r2SCAN+rVV10 predicts that the ligand transfer Cl* + H(Me2amd) → Me2amd* + HCl (Me2amd = N,N'-dimethylacetamidinate), which hands Me2amd to a top La atom (originally bonded to 8 Cl) on LaCl3(10-10) (1.96 nm² cell) has a net Bader charge on the reacting La atom at the saddle point of 2.14 e, a net Bader charge on the reacting Cl atom at the saddle point of -0.62 e and a net Bader charge on the reacting H atom at the saddle point of 0.44 e.